First-principles data

Rh2NbSn [I4/mmm] / DFT-r2SCAN / shear modulus of elasticity 66.8 GPa / E-modulus 181 GPa
Bi2RuO5 [P21/c] / DFT-HSE06 / calculated Eg 1.66 eV
Al₄RhYLaSi₂ [P4/nmm, no. 129] / DFT-r2SCAN / theoretical density 4.67 g/cm^3 / energy relative to the most stable decomposition products 21 meV/atom / atomization energy per atom 4.90 eV atom⁻¹ / total density of states (TDOS) at EF 0.28 per eV per atom
Np₃Si [I4/mmm, no. 139] / DFT-r2SCAN / cell volume per atom 21.2 Å³ per atom
Sn₂CaSe₄F₂ [Aea2, no. 41] / DFT-r2SCAN / enthalpy of formation -1.40 eV atom⁻¹
MoIr₄Cr₃O₂₀ [P1, no. 1], pair: Cr Mo / a learned potential, in random cells that it relaxed and DFT didn't / ordering energy ΔE_ord from a machine-learned interatomic potential, in cells optimised with that potential and not with DFT 1 meV/atom
ScFeZn₂O₅ [P3m1, no. 156] / r2SCAN+U / maximum local magnetic moment 3.79 μ_B / saturation magnetization 0.00 T / energetic preference for ferromagnetism over the lowest-lying alternative ordering -219.3 meV per magnetic atom
(001)-oriented Cu₂YBaO₅ surface [P4/mmm, no. 123] / DFT-r2SCAN / γ_surf 0.85 J m-2
TaLaSr₂O₆ [P1, no. 1] / DFT-HSE06 / calculated smallest direct band-gap energy Eg,dir 5.55 eV / calculated electronic band gap Eg with SOC included 5.32 eV
ZnGeSb₂ [P4̄m2, no. 115] / DFT-r2SCAN / shear modulus of elasticity 30 GPa / E-modulus 75 GPa
Ru₂Gd₅O₁₂ [C2/m, no. 12] / DFT-HSE06 / calculated smallest direct band-gap energy Eg,dir 2.11 eV
Fe6IrO12 [R-3] / DFT-r2SCAN / enthalpy of formation -1.41 eV atom⁻¹
CoNiNa₂O₄ [P2/m, no. 10] / DFT-r2SCAN / cell volume per atom 9.5 Å³ per atom
Y3FeNi [C2/m], double counting: fixed, bands: r2scan, kelvin: 600 / r2SCAN+DMFT at 600 K with a fixed double counting, paramagnetic / DMFT gap in the paramagnetic phase 0.0 eV / DMFT mass enhancement 1.17 / DMFT electronic specific heat coefficient per formula unit 16.8 mJ/(mol K²) / largest long-time local moment (z component, paramagnetic DMFT) 0.36 μ_B / largest DMFT instantaneous local moment m_inst along the spin quantisation axis 1.79 μ_B
Mo₂CrFe₃O₁₂ [P1̄, no. 2] / r2SCAN+U / bulk elastic modulus 118 GPa
Sc₂MgSiSe₆ [P1̄, no. 2] / r2SCAN+rVV10 / enthalpy of formation -1.36 eV atom⁻¹